Computed values

Q: What does RPBE ΔSCF on r2SCAN+rVV10 geometries give for a C atom (in C3H9Si; bonded to 3 H and Si, and to W of the surface; one of 2 alike) of reacted SiMe3Cl (split into C3H9Si (on W) and Cl (on W)) on bare W(110) (coverage 0.88 per nm²) (remark: its lab check passed, but had no case like this; other products may be lower)?
A: The C 1s core-level binding energy (CLBE, Fermi-level reference, aligned to one measured peak) is 283.93 eV.

Task: estimate the r2SCAN ΔSCF on r2SCAN+rVV10 geometries result for a C atom (bonded to 2 H and 2 C; one of 2 alike) of intact adsorbed BuSH on pristine molybdenum (110) substrate (coverage 0.89 per nm²) (remark: its lab check passed, but had no case like this; at best metastable, as a reacted form is lower; the hole is probably overscreened in this small cell; a charge-transfer final state, so the main line may lie higher).
Answer: C 1s core-level binding energy (CLBE, Fermi-level reference, aligned to one measured peak) 285.18 eV

Task: estimate the r2SCAN ΔSCF on r2SCAN+rVV10 geometries result for a C atom (in C5H3F6O2; bonded to H, O and 2 C) of reacted hexafluoroacetylacetone (enol) (turned into C5H3F6O2 (with H from the slab, on Si)) on H-terminated Si(111) (one H per top-layer Si atom) (coverage 0.87 per nm²) (remark: its lab check passed, but had no case like this; other products may be lower).
Answer: C 1s core-level binding energy (CLBE, from the surface's pre-adsorption vacuum level, aligned to one measured peak) 291.95 eV

Task: estimate the PBEsol ΔSCF on r2SCAN+rVV10 geometries result for a C atom (bonded to 2 N, and to Si of the surface) of intact adsorbed 1,3-dimethylimidazol-2-ylidene on a-SiO2 (4.1 OH/nm²) (coverage 0.69 per nm²) (remark: its lab check passed, but had no case like this; one small patch, and a learned potential made the glass; the surface is metastable, as it has a lower form; at best metastable, as a reacted form is lower).
Answer: C 1s core-level binding energy (CLBE, from the surface's pre-adsorption vacuum level, aligned to one measured peak) 292.18 eV

Q: What does PBEsol ΔSCF on r2SCAN+rVV10 geometries give for a C atom (in C4H4S; bonded to H, C and S, and to Co of the surface) of reacted thiophene (rearranged) on pristine cobalt (0001) substrate (coverage 1.19 per nm²) (remark: its lab check passed, but had no case like this; other products may be lower)?
A: The C 1s core-level binding energy (CLBE, Fermi-level reference, aligned to one measured peak) is 284.30 eV.

Task: estimate the PBEsol ΔSCF on r2SCAN+rVV10 geometries result for a C atom (bonded to 3 H and C; one of 6 alike) of intact adsorbed SiH2(NHtBu)2 on pristine (0001) facet of α-phase Al2O3 (coverage 0.73 per nm²) (remark: its lab check passed, but had no case like this; partly dissociated, with a bond stretched by over 18%; a bond of the surface opens).
Answer: C 1s core-level binding energy (CLBE, from the surface's pre-adsorption vacuum level, aligned to one measured peak) 289.73 eV

Q: What does r2SCAN ΔSCF on r2SCAN+rVV10 geometries give for a C atom (bonded to 3 H and O) of intact adsorbed MeOH on clean GaAs(110) (coverage 0.74 per nm²) (remark: its lab check passed, but had no case like this; less sure, as electrons probably drifted into a level that the hole pulls down)?
A: The C 1s core-level binding energy (CLBE, from the surface's pre-adsorption vacuum level, aligned to one measured peak) is 291.97 eV.

Q: What does RPBE ΔSCF on r2SCAN+rVV10 geometries give for a C atom (bonded to 3 H and C; C-C 1.53 Å; the highest in binding energy of 3 such) of gaseous N,N'-di-tert-butylacetamidine (HtBu-amd) (isolated molecule)?
A: The C 1s XPS binding energy on the vacuum scale with single-line experimental calibration is 290.37 eV and the C 1s binding energy shift relative to C bonded to 4 H in gas-phase CH4 is -0.47 eV.

Task: estimate the r2SCAN ΔSCF on r2SCAN+rVV10 geometries result for a C atom (bonded to 3 H and C) of gaseous trimethoxy(propyl)silane (Si(nPr)(OMe)3) (isolated molecule).
Answer: C 1s XPS binding energy on the vacuum scale with single-line experimental calibration 290.42 eV, C 1s binding energy shift relative to C bonded to 4 H in gas-phase CH4 -0.42 eV, initial-state contribution to the C 1s core-level shift relative to C bonded to 4 H in gas-phase CH4 0.21 eV and electronic relaxation part of the carbon 1s XPS shift, referenced to C attached to 4 H in CH4 vapour -0.63 eV

Q: What does r2SCAN ΔSCF on r2SCAN+rVV10 geometries give for a C atom (bonded to 3 H and B; C-B 1.61 Å; one of 2 alike) of intact adsorbed BMe3 on Ru(0001), with a quarter layer of O in hcp hollows (2×2) (coverage 0.99 per nm²) (remark: its lab check passed, but had no case like this)?
A: The C 1s core-level binding energy (CLBE, Fermi-level reference, aligned to one measured peak) is 282.48 eV.

Task: estimate the r2SCAN ΔSCF on r2SCAN+rVV10 geometries result for a C atom (in C3H7Cl2Si; bonded to 2 H, C and Si) of reacted Si(nPr)Cl3 (split into C3H7Cl2Si (on Hf and O) and Cl (on Hf)) on HfO2(-111) (monoclinic, hydroxylated, 2.3 terminal OH nm⁻² + 2.3 bridging OH nm⁻²) (coverage 0.76 per nm²) (remark: its lab check passed, but had no case like this; other products may be lower).
Answer: C 1s core-level binding energy (CLBE, from the surface's pre-adsorption vacuum level, aligned to one measured peak) 289.27 eV

Task: estimate the r2SCAN ΔSCF on r2SCAN+rVV10 geometries result for a C atom (bonded to 3 H and N; one of 8 alike) of intact adsorbed Hf(NMe2)4 on bare CoSi2(111), ending in a Si-Co-Si trilayer (coverage 0.91 per nm²) (remark: its lab check passed, but had no case like this).
Answer: C 1s core-level binding energy (CLBE, Fermi-level reference, aligned to one measured peak) 285.42 eV

Q: What does HSE06 ΔSCF on r2SCAN+rVV10 geometries give for a C atom (in C5HF6O2; bonded to H and 2 C) of reacted hexafluoroacetylacetone (enol) (split into C5HF6O2 (on Zr) and H (on O)) on ZrO2(-111) (monoclinic, hydroxylated, bridging OH at 4.5 nm⁻²) (coverage 0.75 per nm²) (remark: its lab check passed, but had no case like this; other products may be lower)?
A: The C 1s core-level binding energy (CLBE, from the surface's pre-adsorption vacuum level, aligned to one measured peak) is 290.14 eV.

Q: What does RPBE ΔSCF on r2SCAN+rVV10 geometries give for a C atom (bonded to 3 H and Si; one of 3 alike) of intact adsorbed SiHMe3 on pristine NiSi(010) in the Pnma setting with b as the smallest lattice parameter (coverage 0.89 per nm²) (remark: its lab check passed, but had no case like this; the thin slab distorts; the surface is metastable, as it has a lower form; the hole is probably overscreened in this small cell)?
A: The C 1s core-level binding energy (CLBE, Fermi-level reference, aligned to one measured peak) is 284.57 eV.

Q: What does PBEsol ΔSCF on r2SCAN+rVV10 geometries give for a C atom (bonded to 3 H and N) of intact adsorbed MeNH2 on clean RuAl(110) (coverage 1.00 per nm²) (remark: its lab check passed, but had no case like this)?
A: The C 1s core-level binding energy (CLBE, Fermi-level reference, aligned to one measured peak) is 285.91 eV.

Task: estimate the RPBE ΔSCF on r2SCAN+rVV10 geometries result for a C atom (bonded to 2 H, C and Al; one of 2 alike) of intact adsorbed AlEt3 on bare NiAl(110) (coverage 1.08 per nm²) (remark: its lab check passed, but had no case like this).
Answer: C 1s core-level binding energy (CLBE, Fermi-level reference, aligned to one measured peak) 282.97 eV

Q: What does HSE06 ΔSCF on r2SCAN+rVV10 geometries give for a C atom (bonded to O and S) of gaseous carbonyl sulfide (COS) (isolated molecule)?
A: The C 1s XPS binding energy on the vacuum scale with single-line experimental calibration is 295.68 eV and the C 1s binding energy shift relative to C bonded to 4 H in gas-phase CH4 is 4.84 eV.

Task: estimate the HSE06 ΔSCF on r2SCAN+rVV10 geometries result for a C atom (in C10H24N3W; bonded to N and 3 C; one of 2 alike) of the adsorbed product of the step N-H* + W(NtBu)2(NMe2)2 → N-W(NtBu)2(NMe2)* + HNMe2 on β-Si3N4(0001) with 6.0 NH2 and 6.0 NH per nm² (coverage 0.67 per nm²) (remark: its lab check passed, but had no case like this; the product may have lower forms).
Answer: C 1s core-level binding energy (CLBE, from the surface's pre-adsorption vacuum level, aligned to one measured peak) 290.22 eV

Q: What does HSE06 ΔSCF on r2SCAN+rVV10 geometries give for a C atom (bonded to 3 H and C; 2.1 Å above the adsorbate-free surface's top heavy atom) of intact adsorbed iPrOH on hydroxylated anatase TiO2 (001) facet with 4.7 singly coordinated OH groups per nm² (coverage 0.78 per nm²) (remark: the real surface's full reconstruction is left out)?
A: The C 1s core-level binding energy (CLBE, from the surface's pre-adsorption vacuum level, aligned to one measured peak) is 290.73 eV.

Task: estimate the HSE06 ΔSCF on r2SCAN+rVV10 geometries result for a C atom (bonded to H and 2 C; one of 2 alike) of gaseous cyclohexene (isolated molecule).
Answer: C 1s XPS binding energy on the vacuum scale with single-line experimental calibration 290.04 eV and C 1s binding energy shift relative to C bonded to 4 H in gas-phase CH4 -0.80 eV

Q: What does PBEsol ΔSCF on r2SCAN+rVV10 geometries give for a C atom (bonded to 3 H and S) of intact adsorbed MeSH on Ir(111)-(2×2) with 0.25 ML of O in fcc sites (coverage 0.98 per nm²) (remark: its lab check passed, but had no case like this)?
A: The C 1s core-level binding energy (CLBE, Fermi-level reference, aligned to one measured peak) is 284.73 eV.

Task: estimate the HSE06 ΔSCF on r2SCAN+rVV10 geometries result for a C atom (in C2H3O2; bonded to 2 O and C) of reacted acetic acid (split into C2H3O2 (on Mg) and H (on O)) on bare MgO(100) (coverage 0.71 per nm²) (remark: other products may be lower; less sure, as electrons probably drifted into a level that the hole pulls down).
Answer: C 1s core-level binding energy (CLBE, from the surface's pre-adsorption vacuum level, aligned to one measured peak) 293.11 eV

Q: What does r2SCAN ΔSCF on r2SCAN+rVV10 geometries give for a C atom (in C2H6N; bonded to 3 H and N; one of 2 alike) of reacted Sn(NMe2)4 (split into C6H18N3Sn (on Ti) and C2H6N (on Ti)) on clean TiN(100) (coverage 0.86 per nm²) (remark: its lab check passed, but had no case like this; other products may be lower)?
A: The C 1s core-level binding energy (CLBE, Fermi-level reference, aligned to one measured peak) is 285.96 eV.

Q: What does PBEsol ΔSCF on r2SCAN+rVV10 geometries give for a C atom (bonded to H, 2 C and Zr; one of 5 alike) of intact adsorbed ZrCp(NMe2)3 on pristine rhodium (111) substrate (coverage 1.01 per nm²) (remark: its lab check passed, but had no case like this; the hole is probably overscreened in this small cell; a charge-transfer final state, so the main line may lie higher)?
A: The C 1s core-level binding energy (CLBE, Fermi-level reference, aligned to one measured peak) is 285.02 eV.